Calculated properties

According to HSE06 hybrid DFT, Zn8Te7S (F-43m) has a calculated band gap E$_g$ of 1.7 eV. According to r2SCAN meta-GGA, Ti3ZnN (Cmcm) has a crystallographic density D$_x$ of 5.48 g cm⁻³, a decomposition energy (negative if stable) of -25 meV/atom, an atomisation energy per atom of 5.07 eV/atom and an electronic density of states at the Fermi level N(E$_F$) of 0.66 per eV per atom. According to r2SCAN+rVV10, Zn5TeS4 (I-4m2) has a bulk modulus B$_0$ of 74 GPa. According to r2SCAN+rVV10, cubic AgAsF$_6$ (silver hexafluoroarsenate) (Fm$\bar{3}$m) has an enthalpy of formation of -2.0 eV/atom. According to r2SCAN meta-GGA, EuY (P-3m1) has a modulus of rigidity of 19 GPa and a modulus of elasticity in tension of 47 GPa. At the r2SCAN meta-GGA level, CsCl-type ruthenium monosilicide shows a modulus of rigidity of 122 GPa and a modulus of elasticity in tension of 321 GPa. According to r2SCAN+rVV10, monoclinic SnHgCu$_2$Te$_2$S$_2$ (C2) has an atomic volume of 25 Å³/atom. At the r2SCAN meta-GGA level, orthorhombic Al$_2$InNi$_5$ (Cmmm) shows an enthalpy of formation of -0.3 eV/atom.